First-principles data

Calculations on a (11$\bar{2}$0)-oriented AuCuSn$_2$ surface (#187) (10.8 Å film) with DFT (r2SCAN) yield an electronic DOS in a window of about ±0.2 eV centered on the Fermi energy of 0.371 states/eV per atom. With HSE06@PBE, we obtain for Ga$_4$AlPAs$_4$ (#8) a computed largest energy gap near the Fermi level of 1.649 eV and a computed E$_{LUMO}$ − E$_{HOMO}$ of 1.649 eV. With DFT (r2SCAN), we obtain for a (11$\bar{2}$0)-oriented In$_2$Ga$_2$AlAs$_5$ surface (#160) (8.4 Å film) (remark: doubtful: it includes the strain energy of another functional's geometry) an E$_{surf}$ of 0.6 J m-2. Calculations on a (11$\bar{2}$0)-oriented Sc$_2$Al surface (#194) (7.3 Å film) with DFT (LDA) yield an electronic DOS in a window of about ±0.2 eV centered on the Fermi energy of 1.362 states/eV per atom. Calculations on Pb$_4$Te$_3$S (#221) with PET-MAD-S 1.6 (machine-learned potential) yield a highest zone-center phonon frequency of the computed cell of 68.23 cm⁻¹. With CHGNet 0.3.0 (machine-learned potential), we obtain for the (110) surface of Cs2AgGaF6 (Fm-3m) (12.7 Å film) an E$_{surf}$ of 0.2 J m-2. With RPBE, we obtain for germanium substituting for phosphorus (GeP) in hexagonal Na$_3$P (1 in 6) a net spin magnetic moment per cell of 1 μB and a maximum spin magnetic moment on a single atom of 0.223 μB. Calculations on a sheet of Y6I5Cl with DFT (r2SCAN) yield an electronic DOS in a window of about ±0.4 eV centered on the Fermi energy of 1.101 states/eV per atom.